First-principles data

At the r2SCAN level, an In atom (bonded to 6 O; 3.98 Å from the defect) at an O vacancy holding one H (charge +1; as H on metal; the missing O was bonded to 3 In and 1 Ga; nearest metals In at 2.1 Å, Ga at 2.1 Å, In at 2.4 Å, In at 2.6 Å and In at 3.3 Å) in amorphous InGaO_x (In/Ga = 2/1) (remark: not checked against measurements; a learned potential made the glass; without the cell's charged background, about 0.2 eV higher per unit of positive charge; with the core hole its sign may differ) shows an initial-state In 1s core-level binding energy shift relative to the In average in the defect-free film of -0.05 eV and a ΔE_B(In 1s, initial state) with respect to the same site in the defect-free cell of -0.01 eV.
At the r2SCAN level, an In atom (neighbours O at 2.10, 2.12, 2.13, 2.13 and 2.17 Å; nearest metal Zn at 2.94 Å; 2.32 Å from the defect) at an O vacancy (charge +2; the missing O was bonded to 2 In, 1 Ga and 1 Zn; nearest metals In at 2.3 Å, In at 2.3 Å, Zn at 2.5 Å, Ga at 2.9 Å and In at 3.3 Å) in a-InGaZnO (In:Ga:Zn = 5:1:3) (remark: not checked against measurements; a learned potential made the glass; the structure isn't a minimum in HSE06; includes a lasting rearrangement of the glass; without the cell's charged background, about 0.2 eV higher per unit of positive charge; with the core hole its sign may differ) shows an initial-state In 1s core-level binding energy shift relative to the In average in the defect-free film of 0.33 eV and a ΔE_B(In 1s, initial state) with respect to the same site in the defect-free cell of 0.42 eV.
According to r2SCAN, an In atom (bonded to 6 O; 3.35 Å from the defect) at an O vacancy holding one H (charge -1; as H on metal; the missing O was bonded to 2 Ga and 1 Zn; nearest metals Ga at 1.9 Å, Zn at 2.5 Å, Ga at 2.9 Å, Ga at 3.1 Å and In at 3.6 Å) in InGaZnO₄ in the amorphous phase (remark: not checked against measurements; a learned potential made the glass; metals trap two of the electrons, and in HSE06 such forms are almost never as stable as charge +1; includes a lasting rearrangement of the glass; without the cell's charged background, about 0.2 eV higher per unit of positive charge; with the core hole its sign may differ) has an initial-state In 1s core-level binding energy shift relative to the In average in the defect-free film of 0.11 eV and a ΔE_B(In 1s, initial state) with respect to the same site in the defect-free cell of 0.40 eV.
According to r2SCAN, an In atom (bonded to 5 O; 3.24 Å from the defect) at an O vacancy holding two H (charge +2; as one H on metal and a hydroxyl; the missing O was bonded to 2 In, 1 Ga and 1 Zn; nearest metals In at 1.6 Å, Ga at 2.4 Å, In at 2.5 Å, Zn at 2.8 Å and In at 3.7 Å) in amorphous In-Ga-Zn oxide (In:Ga:Zn = 4:1:1) (remark: not checked against measurements; a learned potential made the glass; without the cell's charged background, about 0.2 eV higher per unit of positive charge; with the core hole its sign may differ) has an initial-state In 1s core-level binding energy shift relative to the In average in the defect-free film of 0.13 eV and a ΔE_B(In 1s, initial state) with respect to the same site in the defect-free cell of -0.42 eV.
At the r2SCAN level, an In atom (bonded to 6 O; 3.53 Å from the defect) at interstitial H (charge +1; as a hydroxyl; nearest metals Ga at 2.5 Å, Ga at 2.6 Å, In at 2.9 Å, In at 3.3 Å and Zn at 3.5 Å) in a-InGaZnO (In:Ga:Zn = 1:3:2) (remark: not checked against measurements; a learned potential made the glass; without the cell's charged background, about 0.2 eV higher per unit of positive charge; with the core hole its sign may differ) shows an initial-state In 1s core-level binding energy shift relative to the In average in the defect-free film of -0.01 eV and a ΔE_B(In 1s, initial state) with respect to the same site in the defect-free cell of -0.01 eV.
At the r2SCAN level, an In atom (bonded to 5 O; 4.00 Å from the defect) at an O vacancy holding one H (charge -1; as H on metal; the missing O was bonded to 1 In, 1 Ga and 1 Zn; nearest metals Ga at 1.8 Å, Zn at 2.1 Å, In at 2.7 Å, In at 3.0 Å and Zn at 3.0 Å) in amorphous In-Ga-Zn oxide (In:Ga:Zn = 5:1:6) (remark: not checked against measurements; a learned potential made the glass; it may ionize in a larger cell; metals trap two of the electrons, and in HSE06 such forms are almost never as stable as charge +1; includes a lasting rearrangement of the glass; without the cell's charged background, about 0.2 eV higher per unit of positive charge; with the core hole its sign may differ) shows an initial-state In 1s core-level binding energy shift relative to the In average in the defect-free film of 0.20 eV and a ΔE_B(In 1s, initial state) with respect to the same site in the defect-free cell of -0.06 eV.
At the r2SCAN level, an In atom (with a share of the trapped electrons; neighbours O at 2.10, 2.21 and 2.23 Å; nearest metal Zn at 2.60 Å; 4.26 Å from the defect) at interstitial H (charge -1; as a hydroxyl; nearest metals Zn at 2.3 Å, Zn at 2.3 Å, Zn at 2.6 Å, Zn at 2.7 Å and Zn at 2.9 Å) in amorphous In-Zn oxide (In:Zn = 1:5) (remark: not checked against measurements; a learned potential made the glass; it may ionize in a larger cell; metals trap two of the electrons, and in HSE06 such forms are almost never as stable as charge +1; without the cell's charged background, about 0.2 eV higher per unit of positive charge; with the core hole its sign may differ) shows an initial-state In 1s core-level binding energy shift relative to the In average in the defect-free film of -0.08 eV and a ΔE_B(In 1s, initial state) with respect to the same site in the defect-free cell of -0.16 eV.
According to r2SCAN, an In atom (neighbours O at 2.05, 2.06, 2.13 and 2.14 Å; H at 1.92 Å; nearest metal Zn at 3.06 Å; 1.92 Å from the defect) at an O vacancy holding two H (charge +2; as one H on metal and a hydroxyl; the missing O was bonded to 3 In; nearest metals In at 2.1 Å, In at 2.1 Å, In at 2.3 Å, In at 3.4 Å and In at 3.6 Å) in amorphous InZnO_x (In/Zn = 5/1) (remark: not checked against measurements; a learned potential made the glass; includes a lasting rearrangement of the glass; without the cell's charged background, about 0.2 eV higher per unit of positive charge; with the core hole its sign may differ) has an initial-state In 1s core-level binding energy shift relative to the In average in the defect-free film of 0.28 eV and a ΔE_B(In 1s, initial state) with respect to the same site in the defect-free cell of 0.42 eV.
At the r2SCAN level, an In atom (bonded to 5 O; 2.80 Å from the defect) at an O vacancy holding one H (charge -1; as H on metal; the missing O was bonded to 2 In and 1 Ga; nearest metals Ga at 1.5 Å, In at 1.7 Å, In at 2.3 Å, Ga at 3.8 Å and In at 3.9 Å) in a-InGaZnO (In:Ga:Zn = 2:1:1) (remark: not checked against measurements; a learned potential made the glass; metals trap two of the electrons, and in HSE06 such forms are almost never as stable as charge +1; without the cell's charged background, about 0.2 eV higher per unit of positive charge; with the core hole its sign may differ) shows an initial-state In 1s core-level binding energy shift relative to the In average in the defect-free film of 0.11 eV and a ΔE_B(In 1s, initial state) with respect to the same site in the defect-free cell of 0.11 eV.
At the r2SCAN level, an In atom (neighbours O at 2.19, 2.19, 2.20, 2.23 and 2.24 Å; H at 1.83 Å; nearest metal Ga at 2.95 Å; 1.83 Å from the defect) at an O vacancy holding one H (charge -1; as H on metal; the missing O was bonded to 3 In; nearest metals In at 1.4 Å, In at 2.1 Å, In at 2.3 Å, Zn at 2.9 Å and Zn at 3.3 Å) in a-InGaZnO (In:Ga:Zn = 4:2:3) (remark: not checked against measurements; a learned potential made the glass; it may ionize in a larger cell; metals trap two of the electrons, and in HSE06 such forms are almost never as stable as charge +1; without the cell's charged background, about 0.2 eV higher per unit of positive charge; with the core hole its sign may differ) shows an initial-state In 1s core-level binding energy shift relative to the In average in the defect-free film of -0.06 eV and a ΔE_B(In 1s, initial state) with respect to the same site in the defect-free cell of -0.16 eV.
According to r2SCAN, an In atom (bonded to 5 O; 2.68 Å from the defect) at interstitial H (charge -1; as H on metal; nearest metals In at 1.9 Å, In at 1.9 Å, In at 2.7 Å, In at 2.7 Å and In at 3.4 Å) in In₂O₃ in the amorphous phase (remark: not checked against measurements; a learned potential made the glass; usually not the lowest form at this charge; includes a lasting rearrangement of the glass; without the cell's charged background, about 0.2 eV higher per unit of positive charge; with the core hole its sign may differ) has an initial-state In 1s core-level binding energy shift relative to the In average in the defect-free film of 0.10 eV and a ΔE_B(In 1s, initial state) with respect to the same site in the defect-free cell of 0.04 eV.
According to r2SCAN, an In atom (bonded to 6 O; 3.95 Å from the defect) at interstitial H (charge -1; as a hydroxyl; nearest metals In at 2.3 Å, In at 2.4 Å, In at 2.4 Å, In at 2.8 Å and In at 2.9 Å) in a-InGaZnO (In:Ga:Zn = 3:1:2) (remark: not checked against measurements; a learned potential made the glass; it may ionize in a larger cell; metals trap two of the electrons, and in HSE06 such forms are almost never as stable as charge +1; without the cell's charged background, about 0.2 eV higher per unit of positive charge; with the core hole its sign may differ) has an initial-state In 1s core-level binding energy shift relative to the In average in the defect-free film of -0.42 eV and a ΔE_B(In 1s, initial state) with respect to the same site in the defect-free cell of 0.06 eV.
At the r2SCAN level, an In atom (bonded to 5 O; 3.87 Å from the defect) at an O vacancy holding two H (charge +2; as one H on metal and a hydroxyl; the missing O was bonded to 3 Ga; nearest metals Ga at 1.8 Å, Ga at 2.4 Å, Ga at 2.8 Å, Ga at 2.9 Å and Ga at 3.1 Å) in a-InGaZnO (In:Ga:Zn = 1:4:1) (remark: not checked against measurements; a learned potential made the glass; without the cell's charged background, about 0.2 eV higher per unit of positive charge; with the core hole its sign may differ) shows an initial-state In 1s core-level binding energy shift relative to the In average in the defect-free film of 0.25 eV and a ΔE_B(In 1s, initial state) with respect to the same site in the defect-free cell of -0.07 eV.
At the r2SCAN level, an In atom (bonded to 6 O; 3.61 Å from the defect) at an O vacancy holding two H (charge +2; as one H on metal and a hydroxyl; the missing O was bonded to 1 Ga and 3 Zn; nearest metals Zn at 1.8 Å, Zn at 1.9 Å, Zn at 2.1 Å, Ga at 2.4 Å and In at 3.4 Å) in amorphous In-Ga-Zn oxide (In:Ga:Zn = 1:2:1) (remark: not checked against measurements; a learned potential made the glass; without the cell's charged background, about 0.2 eV higher per unit of positive charge; with the core hole its sign may differ) shows an initial-state In 1s core-level binding energy shift relative to the In average in the defect-free film of -0.01 eV and a ΔE_B(In 1s, initial state) with respect to the same site in the defect-free cell of 0.12 eV.
At the r2SCAN level, an In atom (bonded to 5 O; 3.97 Å from the defect) at an O vacancy (charge +2; the missing O was bonded to 2 In, 1 Ga and 1 Zn; nearest metals Zn at 1.9 Å, In at 2.3 Å, In at 2.5 Å, Ga at 2.5 Å and Ga at 3.6 Å) in amorphous In-Ga-Zn oxide (In:Ga:Zn = 10:1:1) (remark: not checked against measurements; a learned potential made the glass; without the cell's charged background, about 0.2 eV higher per unit of positive charge; with the core hole its sign may differ) shows an initial-state In 1s core-level binding energy shift relative to the In average in the defect-free film of 0.39 eV and a ΔE_B(In 1s, initial state) with respect to the same site in the defect-free cell of 0.06 eV.
According to r2SCAN, an In atom (bonded to 6 O; 3.83 Å from the defect) at an O vacancy (charge +2; the missing O was bonded to 3 In and 2 Zn; nearest metals Zn at 2.2 Å, In at 2.4 Å, In at 2.4 Å, Zn at 2.4 Å and In at 2.6 Å) in amorphous In-Zn oxide (In:Zn = 1:2) (remark: not checked against measurements; a learned potential made the glass; without the cell's charged background, about 0.2 eV higher per unit of positive charge; with the core hole its sign may differ) has an initial-state In 1s core-level binding energy shift relative to the In average in the defect-free film of -0.21 eV and a ΔE_B(In 1s, initial state) with respect to the same site in the defect-free cell of 0.17 eV.
At the r2SCAN level, an In atom (bonded to 5 O and 1 H; to 5 O without the defect; 1.99 Å from the defect) at an O vacancy holding one H (charge -1; as H on metal; the missing O was bonded to 3 In and 1 Zn; nearest metals In at 1.8 Å, In at 2.0 Å, Zn at 2.1 Å, In at 3.2 Å and In at 3.4 Å) in amorphous InZnO_x (In/Zn = 2/1) (remark: not checked against measurements; a learned potential made the glass; it may ionize in a larger cell; metals trap two of the electrons, and in HSE06 such forms are almost never as stable as charge +1; includes a lasting rearrangement of the glass; without the cell's charged background, about 0.2 eV higher per unit of positive charge; with the core hole its sign may differ) shows an initial-state In 1s core-level binding energy shift relative to the In average in the defect-free film of 0.01 eV and a ΔE_B(In 1s, initial state) with respect to the same site in the defect-free cell of 0.09 eV.
According to r2SCAN, an In atom (bonded to 6 O; 3.77 Å from the defect) at an O vacancy holding one H (charge -1; as H on metal; the missing O was bonded to 4 Zn; nearest metals Zn at 1.3 Å, Zn at 1.7 Å, Zn at 1.7 Å, Zn at 2.8 Å and In at 3.3 Å) in amorphous InZnO_x (In/Zn = 1/3) (remark: not checked against measurements; a learned potential made the glass; it may ionize in a larger cell; metals trap two of the electrons, and in HSE06 such forms are almost never as stable as charge +1; includes a lasting rearrangement of the glass; without the cell's charged background, about 0.2 eV higher per unit of positive charge; with the core hole its sign may differ) has an initial-state In 1s core-level binding energy shift relative to the In average in the defect-free film of -0.12 eV and a ΔE_B(In 1s, initial state) with respect to the same site in the defect-free cell of 0.08 eV.
According to r2SCAN, an In atom (neighbours O at 2.09, 2.14, 2.17, 2.20 and 2.39 Å; nearest metal Ga at 3.08 Å; 3.12 Å from the defect) at interstitial H (charge +1; as a hydroxyl; nearest metals Ga at 2.5 Å, Ga at 2.5 Å, In at 2.6 Å, Ga at 2.7 Å and In at 3.1 Å) in amorphous In-Ga-Zn oxide (In:Ga:Zn = 2:2:1) (remark: not checked against measurements; a learned potential made the glass; without the cell's charged background, about 0.2 eV higher per unit of positive charge; with the core hole its sign may differ) has an initial-state In 1s core-level binding energy shift relative to the In average in the defect-free film of 0.81 eV and a ΔE_B(In 1s, initial state) with respect to the same site in the defect-free cell of 0.35 eV.
At the r2SCAN level, an In atom (bonded to 5 O; to 6 O without the defect; 3.63 Å from the defect) at interstitial H (charge -1; as H on metal; nearest metals In at 1.8 Å, In at 2.0 Å, Ga at 3.3 Å, Ga at 3.4 Å and Ga at 3.5 Å) in amorphous In-Ga oxide (In:Ga = 3:1) (remark: not checked against measurements; a learned potential made the glass; usually not the lowest form at this charge; includes a lasting rearrangement of the glass; without the cell's charged background, about 0.2 eV higher per unit of positive charge; with the core hole its sign may differ) shows an initial-state In 1s core-level binding energy shift relative to the In average in the defect-free film of 0.08 eV and a ΔE_B(In 1s, initial state) with respect to the same site in the defect-free cell of 0.04 eV.
According to r2SCAN, an In atom (with a share of the trapped electrons; neighbours O at 2.11, 2.16, 2.26 and 2.28 Å; nearest metal In at 2.72 Å; 4.43 Å from the defect) at interstitial H (charge -1; as a hydroxyl; nearest metals Ga at 2.3 Å, In at 2.5 Å, In at 2.5 Å, In at 2.8 Å and Ga at 2.9 Å) in a-InGaZnO (In:Ga:Zn = 3:1:1) (remark: not checked against measurements; a learned potential made the glass; it may ionize in a larger cell; metals trap two of the electrons, and in HSE06 such forms are almost never as stable as charge +1; includes a lasting rearrangement of the glass; without the cell's charged background, about 0.2 eV higher per unit of positive charge; with the core hole its sign may differ) has an initial-state In 1s core-level binding energy shift relative to the In average in the defect-free film of 0.25 eV and a ΔE_B(In 1s, initial state) with respect to the same site in the defect-free cell of 0.47 eV.
According to r2SCAN, an In atom (bonded to 5 O; 2.97 Å from the defect) at interstitial H (charge -1; as H on metal; nearest metals In at 1.8 Å, Ga at 2.3 Å, Ga at 2.9 Å, In at 3.0 Å and Ga at 3.2 Å) in amorphous InGaO_x (In/Ga = 1/1) (remark: not checked against measurements; a learned potential made the glass; usually not the lowest form at this charge; without the cell's charged background, about 0.2 eV higher per unit of positive charge; with the core hole its sign may differ) has an initial-state In 1s core-level binding energy shift relative to the In average in the defect-free film of -0.04 eV and a ΔE_B(In 1s, initial state) with respect to the same site in the defect-free cell of -0.12 eV.
According to r2SCAN, an In atom (bonded to 5 O; 3.88 Å from the defect) at an O vacancy (charge 0; the missing O was bonded to 1 In, 1 Ga and 2 Zn; nearest metals Zn at 1.6 Å, Ga at 1.8 Å, Zn at 1.8 Å, In at 2.9 Å and Zn at 3.4 Å) in a-InGaZnO (In:Ga:Zn = 2:1:2) (remark: not checked against measurements; a learned potential made the glass; with the core hole its sign may differ) has an initial-state In 1s core-level binding energy shift relative to the In average in the defect-free film of 0.00 eV and a ΔE_B(In 1s, initial state) with respect to the same site in the defect-free cell of -0.20 eV.
According to r2SCAN, an In atom (neighbours O at 2.13, 2.15, 2.18, 2.22, 2.32 and 2.36 Å; nearest metal Ga at 2.89 Å) in a-InGaZnO (In:Ga:Zn = 1:1:4) (defect-free, quenched sample 4) (remark: not checked against measurements; a learned potential made the glass) has an initial-state In 1s core-level binding energy shift relative to the In average in the defect-free film of 0.03 eV.